Calculated properties

## TiTaW2Co12 intermetallic (Amm2)
DFT (PBEsol) results
unit-cell edge length a: 5.024 angstrom
cell parameter along the b axis: 7.101 angstrom
lattice constant c: 10.04 angstrom
crystallographic density Dx: 12.09 g cm⁻³
mean nearest-neighbour distance: 2.489 angstrom
shortest center-to-vertex distance in the Ti coordination polyhedron: 2.496 angstrom

## LuYIn4Ga2 intermetallic (Pmm2)
SevenNet-0 (machine-learned potential) results
G_Hill: 11.10 GPa
aggregate Young's modulus Y (VRH): 31.13 GPa

## Ir5Sn7 intermetallic (I4mm), -3% equibiaxial strain in (001)
PET-OMAD-S (machine-learned potential) results
cell volume per atom: 19.0 Å³ per atom

## Au2AsCl (R3m)
PBEsol+D4 results
electronic DOS in a window of about ±0.2 eV centered on the Fermi energy: 0.311 states/eV per atom
mean carrier speed at the Fermi energy: 5.264 10⁵ m/s

## hafnium zirconium nitride Hf5Zr2N7 (C2/m), pressure: 9 GPa
DFT (PBE) results
maximum first-shell bond length around hafnium: 2.261 angstrom
ΔV/V0: -3.146 %

## lanthanum lutetium aluminum oxide La2LuAl3O9 (Cmmm), pressure: 3 GPa
DFT (PBE) results
cell volume per atom: 10.6 Å³ per atom

## PdCo2Si6 (P-3m1), -1.5% biaxial strain in the (10-10) plane
DFT (PBE) results
calculated VBM–CBM gap: 0.00 eV

## manganese oxide MnO2 (Fm-3m)
r2SCAN meta-GGA results
remark: doubtful: it includes the strain energy of another functional's geometry
ΔE (vs. Fd-3m phase): 421.2 meV atom⁻¹

## PbSi3C2Ge2 (Cm)
DFT (PBE) results
cell volume per atom: 17.3 Å³ per atom

## ruthenium cobalt platinum silicide Ru2CoPtSi8 (R3m)
MACE-MPA-0 (machine-learned potential) results
remark: doubtful: it relaxed to a cell whose proportions differ from the given one's by over 8%
stiffness matrix element C11: 184.4 GPa
stiffness matrix element C12: 139.9 GPa
stiffness matrix element C13: 148.9 GPa
stiffness matrix element C33: 204.8 GPa
stiffness matrix element C44: 14.21 GPa

## ordered GaP0.5As0.5 (P3m1)
DFT (PBEsol) results
cell volume per atom: 21.3 Å³ per atom

## sodium lithium nickel oxide Na2LiNi3O6 (P-1), -3% equibiaxial strain in (010)
PET-OMat-S (machine-learned potential) results
total energy per atom referenced to zero strain: 11.77 meV atom⁻¹
average in-plane stress (σxx + σyy)/2 (tensile > 0): -6.790 GPa

## Li2GaScO4 (C2/m)
PET-OMat-S (machine-learned potential) results
G_Hill: 54.74 GPa
aggregate Young's modulus Y (VRH): 140.0 GPa
Poisson's ratio (Hill): 0.279
longitudinal sound velocity vl (polycrystalline): 6.627 km s⁻¹
shear sound speed (polycrystalline): 3.669 km s⁻¹
Debye temperature from elastic constants: 568.1 K

## MgCdHgSe3 (P3m1), -1.6% biaxial strain in the (11-20) plane
HSE06@PBE results
calculated minimum direct band gap: 1.019 eV

## FeLaO2S (P4/mmm)
LAK results
electronic DOS in a window of about ±0.2 eV centered on the Fermi energy: 0.259 states/eV per atom
spin polarization near the Fermi level: -21.36 %
max. atomic spin moment ms: 3.803 μB

## gallium aluminum nitride Ga5AlN6 (Cm), +1.6% equibiaxial strain in (001)
DFT (PBEsol) results
unit-cell edge length a: 11.87 angstrom
cell parameter along the b axis: 3.221 angstrom
lattice constant c: 7.447 angstrom
crystallographic density Dx: 5.564 g cm⁻³
mean nearest-neighbour distance: 1.937 angstrom
shortest center-to-vertex distance in the Al coordination polyhedron: 1.911 angstrom

## ordered Hf0.5Zr0.5Se2, two-dimensional crystal, uniaxially strained by +3% along a shortest lattice vector
r2SCAN meta-GGA results
conduction band minimum below the vacuum level: 5.04 eV

## niobium oxide Nb2O5 (Pmm2), +1% equibiaxial strain in (010)
DFT-LDA results
harmonic mean of the directional hole effective masses: 1.866 m_e

## anatase HfO2 (I41/amd), +1% biaxial strain in the (001) plane, other dimensions held
r2SCAN meta-GGA results
total energy per atom referenced to zero strain: 3.685 meV atom⁻¹
average in-plane stress (σxx + σyy)/2 (tensile > 0): 4.606 GPa

## CrRu2Si (Fm-3m)
DFT (PBE) results
remark: not the ground state
cell volume per atom: 12.9 Å³ per atom

## lead titanium oxide PbTiO3 (R3m)
DFT-LDA results
E_f: -2.58 eV per atom
expt.: PbTiO3 (distorted CaTiO3 type, P4mm): formation enthalpy -286.5 kcal/mol (298 K)

## wurtzite AlAs
GW (G0W0@LDA) results
calculated VBM–CBM gap: 2.18 eV
expt.: AlAs (cubic, F-43m): band gap 2.16 eV (indirect)

## lithium copper bromide LiCuBr2 (P-4m2), under biaxial strain of +1.5% in the (001) plane, other dimensions fixed
GW (G0W0@PBE) results
calculated minimum direct band gap: 3.091 eV

## CoPtNi2 (C2/m)
EAM (force field) results
remark: without LO-TO splitting
ω_max(Γ): 294 1/cm